DFT results

- Ge–Si bond cleavage in Ge(GeH3)(SiH3)(OH)-SiH3 (a cluster model of SiGe) by HF in aqueous solution, plus 3 explicit H2O, etchant conc. 1 M, proceeding directly with no adduct on a path other than the lowest found: r2SCAN-D4/SMD//B3LYP-D4 (remark: this method missed its lab check; ωB97M-V's barriers for Ge and SiGe are far above those from measured etch rates) ΔG‡ at 25 °C (maximum rise in G from the reactants or any prior minimum) 153.6 kJ/mol